DFT (r2SCAN) run on amorphous InGaZnO4, In atom (bonded to 5 O; to 6 O without the defect; 2.37 Å from the defect) at an O vacancy (charge 0; the missing O was bonded to 1 In, 2 Ga and 1 Zn; nearest metals Ga at 1.5 Å, Ga at 1.7 Å, Zn at 2.2 Å, In at 2.4 Å and Ga at 3.5 Å) (remark: not checked against measurements; a learned potential made the glass; with the core hole its sign may differ) finished: In 1s binding energy shift in the initial-state approximation, relative to the In mean in the pristine film = 0.37 eV, In 1s binding energy shift in the initial-state approximation, relative to the same atom without the defect = 0.35 eV